{"formula": "SnGe2SiO8", "sg": "Cmm2", "case": "+2% biaxial strain in the (001) plane, other dimensions held", "xc": "DFT (PBE)", "avg. NN distance rNN [Å]": 1.885, "shortest O–neighbor distance in the first coordination shell [Å]": 1.829, "maximum distance from O to its first-shell neighbors [Å]": 2.316}
{"formula": "Sb4AlP2As3", "sg": "I-4m2, tetragonal", "case": "on the lattice of In4AlP2As3", "xc": "DFT (PBEsol)", "avg. NN distance rNN [Å]": 2.506, "⟨d⟩ from the Sb site to its 4 NNs [Å]": 2.613}
{"formula": "CdZnSeTe", "sg": "Pm, monoclinic", "case": "+2% biaxial strain in the (001) plane, other dimensions held", "xc": "DFT (PBE)", "avg. NN distance rNN [Å]": 2.630, "shortest Se–neighbor distance in the first coordination shell [Å]": 2.507, "maximum distance from Se to its first-shell neighbors [Å]": 2.718}
{"formula": "Ga6SbBi5", "sg": "Cm, monoclinic", "case": "-4.5% uniaxial strain along [010], other dimensions held", "xc": "DFT (PBEsol)", "avg. NN distance rNN [Å]": 2.666, "shortest Bi–neighbor distance in the first coordination shell [Å]": 2.679, "maximum distance from Bi to its first-shell neighbors [Å]": 2.716}
{"formula": "ScBN2", "sg": "P-6m2, hexagonal", "case": "on the lattice of AlBN2", "xc": "r2SCAN+rVV10", "avg. NN distance rNN [Å]": 1.651, "⟨d⟩ from the Sc site to its 3 NNs [Å]": 1.651}
{"formula": "bismuth indium telluride BiInTe3", "case": "isolated sheet", "xc": "DFT (PBEsol)", "avg. NN distance rNN [Å]": 2.854, "height difference Δz between the highest and lowest atoms [Å]": 4.390, "lattice parameter along the a axis [Å]": 4.260, "b-axis lattice constant [Å]": 23.87, "avg. 1NN shell distance (In site) [Å]": 2.884}
{"formula": "Cd4S2SeTe", "sg": "P3m1, trigonal", "case": "+3.6% shear strain between [0001] and [1-100]", "xc": "DFT (PBEsol)", "avg. NN distance rNN [Å]": 2.576, "shortest Se–neighbor distance in the first coordination shell [Å]": 2.627, "maximum distance from Se to its first-shell neighbors [Å]": 2.646}
{"formula": "yttrium rhenium aluminum antimonide Y2Re2AlSb", "sg": "Amm2, orthorhombic", "case": "on the lattice of Y2Mn2AlSb", "xc": "DFT (PBEsol)", "avg. NN distance rNN [Å]": 2.708, "⟨d⟩ from the Re site to its 5 NNs [Å]": 2.622}